Compound  Space group  System  Method  Remark  Result
4H-carborundum  -  Cu substituting for C, 4H polytype, quasi-cubic (k) C site, neutral, 3 unpaired electrons, averaged over directions  PBEsol (partly with r²SCAN force constants) + T-matrix and Boltzmann transport  the same calculation in r2SCAN missed its lab check; leaves out scattering by the defect's spin or reorientation; from a small supercell, whose images affect the defect strongly  κL at 300 K with 1 × 10¹⁷ defects/cm³ 420 W/mK; κL at 300 K with 1 × 10¹⁸ defects/cm³ 390 W/mK; κph (T = 300 K, n_def = 1 × 10¹⁹ cm⁻³) 303 W/mK; κph (T = 300 K, N_def = 1 × 10²⁰ cm⁻³) 157 W/mK
monoclinic hafnium(IV) oxide  -  H substituting for O, threefold O site, charge +1, no free-carrier scattering, 1e20 defects/cm³, averaged over directions  HSE06 (partly with r²SCAN force constants) + T-matrix and Boltzmann transport  the same calculation in r2SCAN missed its lab check on dopants that give free carriers; the defect's scattering is probably a little low; the host's anharmonic force constants fit less well than usual  LTC at 300 K with a 20 nm boundary MFP 5.08 W/mK; LTC at 300 K with a 100 nm boundary MFP 7.80 W/mK; LTC at 300 K with a 1000 nm boundary MFP 10.8 W/mK
cubic boron nitride  -  Mo substituting for B, charge +1, 2 unpaired electrons, no free-carrier scattering, 1e20 defects/cm³  r²SCAN + T-matrix and Boltzmann transport  this method missed its lab check on dopants that give free carriers; the defect's scattering is probably a little low; leaves out scattering by the defect's spin or reorientation  κ_lat at 300 K with the defect modeled as a pure force-constant perturbation 361 W/mK
ZB gallium monoarsenide  -  P substituting for As, neutral, 1e20 defects/cm³  PBEsol (partly with r²SCAN force constants) + T-matrix and Boltzmann transport  the same calculation in r2SCAN missed its lab check  LTC at 300 K with a 20 nm boundary MFP 5.77 W/mK; LTC at 300 K with a 100 nm boundary MFP 12.3 W/mK; LTC at 300 K with a 1000 nm boundary MFP 23.0 W/mK
B1 magnesium monoxide  -  Ni substituting for Mg, neutral, 2 unpaired electrons, 1e20 defects/cm³  PBEsol (partly with r²SCAN force constants) + T-matrix and Boltzmann transport  the same calculation in r2SCAN missed its lab check; leaves out scattering by the defect's spin or reorientation  κL (300 K, defect mass perturbation only) 46.8 W/mK; κ_lat at 300 K with the defect modeled as a pure force-constant perturbation 52.7 W/mK
IGZO  R3m, no. 160  P substituting for O, ordered model, (3 Ga + 1 Zn)-coordinated O site, charge +1, P relaxed off the site, no free-carrier scattering, 1e20 defects/cm³, averaged over directions  PBEsol (partly with r²SCAN force constants) + T-matrix and Boltzmann transport  the same calculation in r2SCAN missed its lab check on dopants that give free carriers; the real, disordered material conducts heat much less well  κL (300 K, defect mass perturbation only) 23.1 W/mK
zinc-blende GaSb  F-43m  Si on Sb's site, charge -1, no free-carrier scattering, 1e20 defects/cm³  PBEsol (partly with r²SCAN force constants) + T-matrix and Boltzmann transport  the same calculation in r2SCAN missed its lab check on dopants that give free carriers; the defect's scattering is probably a little low; the host's gap nearly or wholly closes in this functional  LTC at 300 K with a 20 nm boundary MFP 3.51 W/mK; LTC at 300 K with a 100 nm boundary MFP 7.33 W/mK; LTC at 300 K with a 1000 nm boundary MFP 14.5 W/mK
α-aluminum(III) oxide  -  Li substituting for Al, charge -2, no free-carrier scattering, averaged over directions  r²SCAN + T-matrix and Boltzmann transport  this method missed its lab check on dopants that give free carriers; the defect's scattering is probably a little low  κL at 300 K with 1 × 10¹⁷ defects/cm³ 39.5 W/mK; κL at 300 K with 1 × 10¹⁸ defects/cm³ 39.5 W/mK; κph (T = 300 K, n_def = 1 × 10¹⁹ cm⁻³) 39.0 W/mK; κph (T = 300 K, N_def = 1 × 10²⁰ cm⁻³) 35.3 W/mK; κL at 300 K with 1 × 10²¹ defects/cm³ 23.8 W/mK
cubic diamond (carbon)  -  Gd substitutional, charge -1, no free-carrier scattering, 1e20 defects/cm³  HSE06 (partly with r²SCAN force constants) + T-matrix and Boltzmann transport  the same calculation in r2SCAN missed its lab check on dopants that give free carriers; from a small supercell, whose images affect the defect strongly  κL (300 K, defect mass perturbation only) 536 W/mK; κ_lat at 300 K with the defect modeled as a pure force-constant perturbation 537 W/mK
β-gallium sesquioxide  C2/m, no. 12  Fe substituting for Ga, octahedral Ga site, charge +2, 3 unpaired electrons, no free-carrier scattering, averaged over directions  HSE06 (partly with r²SCAN force constants) + T-matrix and Boltzmann transport  the same calculation in r2SCAN missed its lab check on dopants that give free carriers; the defect's scattering is probably a little low; leaves out scattering by the defect's spin or reorientation; the change in the bonds probably reaches beyond the atoms calculated  κL at 300 K with 1 × 10¹⁷ defects/cm³ 16.2 W/mK; κL at 300 K with 1 × 10¹⁸ defects/cm³ 16.2 W/mK; κph (T = 300 K, n_def = 1 × 10¹⁹ cm⁻³) 16.0 W/mK; κph (T = 300 K, N_def = 1 × 10²⁰ cm⁻³) 14.4 W/mK; κL at 300 K with 1 × 10²¹ defects/cm³ 9.06 W/mK
α-germanium  -  Al interstitial, charge +1, no free-carrier scattering, 1e20 defects/cm³  r²SCAN + T-matrix and Boltzmann transport  this method missed its lab check on dopants that give free carriers  κ_lat at 300 K with defect-induced IFC changes alone (defect mass set to zero) 42.2 W/mK
zinc-blende boron monoarsenide  -  Ge substituting for B, charge +1, no free-carrier scattering, 1e20 defects/cm³  PBEsol (partly with r²SCAN force constants) + T-matrix and Boltzmann transport  the same calculation in r2SCAN missed its lab check on dopants that give free carriers; from a small supercell, whose images affect the defect strongly  LTC at 300 K with a 20 nm boundary MFP 19.2 W/mK; LTC at 300 K with a 100 nm boundary MFP 55.1 W/mK; LTC at 300 K with a 1000 nm boundary MFP 119 W/mK